DFT results

interstitial C at the Σ75 (3 $\bar{4}$ 0)/(2 $\bar{1}$1 10) 52.2° asymmetric grain boundary in CsCl-type RuAl, site at rank 113 of 125 in descending stability according to a machine-learned interatomic potential, solute atoms per area 0.75 nm⁻² by RPBE (remark: not checked against measurements) -> impurity segregation energy measured from its most stable position in bulk RuAl (negative if trapped) 1.07 eV